Calculated properties

Within r²SCAN, W2FeB2 (space group Immm, No. 71) is found to have a mean Bader basin volume (W) of 12.9 Å³, a mean Bader basin volume (Fe) of 9.6 Å³ and a mean Bader basin volume (B) of 8.1 Å³.

Y2Ni4AgGe3 (space group P-4m2, No. 115) was studied in r²SCAN, where its mean Bader basin volume (Y) equals 15.2 Å³, its mean Bader basin volume (Ni) equals 14.8 Å³, its mean Bader basin volume (Ag) equals 18.1 Å³ and its mean Bader basin volume (Ge) equals 18.2 Å³.

Within r2SCAN+rVV10, Ca3La5Se8 (space group R-3m, No. 166) is found to have a mean Bader basin volume (Ca) of 13.9 Å³, a mean Bader basin volume (La) of 23.5 Å³ and a mean Bader basin volume (Se) of 34.6 Å³.

V2RuPt2 (space group C2/m, No. 12) was studied in r²SCAN, where its mean Bader basin volume (V) equals 9.5 Å³, its mean Bader basin volume (Ru) equals 15.6 Å³ and its mean Bader basin volume (Pt) equals 18.1 Å³.

Sc6MgPt5 (space group Immm) was studied in r²SCAN, where its mean Bader basin volume (Sc) equals 10.7 Å³, its mean Bader basin volume (Mg) equals 6.9 Å³ and its mean Bader basin volume (Pt) equals 29.5 Å³.

RuBrCl5 (space group C2/c, No. 15) was studied in r2SCAN+rVV10, where its mean Bader basin volume (Ru) equals 12.6 Å³, its mean Bader basin volume (Br) equals 31.9 Å³ and its mean Bader basin volume (Cl) equals 26.6 Å³.

C14H14OSe (space group P-1, No. 2) was studied in r2SCAN+rVV10, where its mean Bader basin volume (C) equals 10.5 Å³, its mean Bader basin volume (H) equals 6.3 Å³, its mean Bader basin volume (O) equals 15.8 Å³ and its mean Bader basin volume (Se) equals 27.5 Å³.

Sc9Zr4Al11 (space group Cmmm, No. 65) was studied in r²SCAN, where its mean Bader basin volume (Sc) equals 13.2 Å³, its mean Bader basin volume (Zr) equals 19.5 Å³ and its mean Bader basin volume (Al) equals 25.2 Å³.

Within r2SCAN+U, Ba2SrNpO6 (space group P21/c) is found to have a mean Bader basin volume (Ba) of 24.5 Å³, a mean Bader basin volume (Sr) of 16.2 Å³, a mean Bader basin volume (Np) of 13.8 Å³ and a mean Bader basin volume (O) of 15.5 Å³.

Ca8RhBi2 (space group C2/m, No. 12) was studied in r²SCAN, where its mean Bader basin volume (Ca) equals 20.2 Å³, its mean Bader basin volume (Rh) equals 70.7 Å³ and its mean Bader basin volume (Bi) equals 61.4 Å³.

Ti4PdPt (space group P4/mmm) was studied in r²SCAN, where its mean Bader basin volume (Ti) equals 12.4 Å³, its mean Bader basin volume (Pd) equals 21.7 Å³ and its mean Bader basin volume (Pt) equals 23.0 Å³.

LiBaYO3 (space group Cmcm, No. 63) was studied in r²SCAN, where its mean Bader basin volume (Li) equals 2.7 Å³, its mean Bader basin volume (Ba) equals 23.7 Å³, its mean Bader basin volume (Y) equals 12.5 Å³ and its mean Bader basin volume (O) equals 16.3 Å³.

MgIrB (space group P6_222, No. 180) was studied in r²SCAN, where its mean Bader basin volume (Mg) equals 5.4 Å³, its mean Bader basin volume (Ir) equals 23.8 Å³ and its mean Bader basin volume (B) equals 8.6 Å³.

ScTi3 (space group P63/mmc) was studied in r²SCAN, where its mean Bader basin volume (Sc) equals 12.9 Å³ and its mean Bader basin volume (Ti) equals 20.8 Å³.

Within r²SCAN, Sc2CrIr5B2 (space group P4/mbm, No. 127) is found to have a mean Bader basin volume (Sc) of 9.4 Å³, a mean Bader basin volume (Cr) of 9.7 Å³, a mean Bader basin volume (Ir) of 18.5 Å³ and a mean Bader basin volume (B) of 6.5 Å³.

Within r²SCAN, PrNi2Sb2 (space group I4/mmm, No. 139) is found to have a mean Bader basin volume (Pr) of 21.8 Å³, a mean Bader basin volume (Ni) of 14.8 Å³ and a mean Bader basin volume (Sb) of 24.9 Å³.